Ti5NbFe6 (space group Immm) / r2SCAN / ρλ along the worst axis: 11.5 ×10⁻¹⁶ Ω m² / transport spin polarization Pt: 18 %
Rb2Ag2NpSe4 (space group C2/m) / r2SCAN+rVV10 / neptunium 5f band centre (filled states only, valence band top at zero): -1.08 eV / number of 4p electrons per selenium atom in filled states: 4.8 / selenium 4p band centre (filled states only, valence band top at zero): -2.29 eV
Sr2CaMoN4 (space group Pmn2_1) / r2SCAN / nearest-neighbour Mo–N distance: 1.83 Å / nearest-neighbour Ca–N distance: 2.24 Å / nearest-neighbour Sr–N distance: 2.39 Å
TmH3 (thulium trihydride) (space group P-3c1) / r2SCAN / small-sphere absorption in water over the 400–700 nm range: 3.2 μm²/μm³ / small-sphere absorption in water over the 700–1350 nm range: 0.01 μm²/μm³
SrNi3 (space group R-3m) / r2SCAN / avg. Bader vol. (Sr): 20.1 Å3 / avg. Bader vol. (Ni): 17.3 Å3
C3H4Cl2N4O4 (space group Cc) / r2SCAN+rVV10 / avg. Bader charge (C): 0.72 e / avg. Bader charge (H): 0.17 e / avg. Bader charge (O): -0.43 e / avg. Bader charge (N): -0.27 e / avg. Bader charge (Cl): -0.02 e
ZnAl2SeS3 (space group P1) / r2SCAN / modulus of hydrostatic compression: 49.8 GPa
HoIrSi (space group Pnma) / r2SCAN / N_5d(EF) of Ho in states/(eV·Ho atom): 0.37 / N_5d(EF) of Ir in states/(eV·Ir atom): 0.29 / N_3p(EF) of Si in states/(eV·Si atom): 0.21
LaAcPa2O8 (space group I-4m2) / r2SCAN / electron density-of-states effective mass: 7.1 m_0 / electron effective density of states (Nc) at room temperature: 4.7e+20 cm⁻³ / energy separation between the two lowest conduction bands: 0.09 eV / mh*: 1.4 m_0 / hole density-of-states effective mass: 4.1 m_0 / 300 K effective density of valence-band states NV: 2.1e+20 cm⁻³
(H3O)BF4 (space group P-1) / r2SCAN+rVV10 / boron electric field gradient (Vzz): -0.35 ×10²¹ V/m² / asymmetry parameter η of the B EFG tensor: 0.38 / B quadrupolar coupling magnitude: 0.348 MHz / maximum boron nuclear quadrupole resonance (NQR) frequency: 0.178 MHz / oxygen electric field gradient (Vzz): -14.7 ×10²¹ V/m² / asymmetry parameter η of the O EFG tensor: 0.04
Sr2PdBi3 (space group Pmm2) / r2SCAN+rVV10 / theoretical SOC-corrected band gap: 0.00 eV
K2Cu3FeF12 (space group P1) / r2SCAN+U / site-projected magnetic moment of Fe: 4.02 Bohr magnetons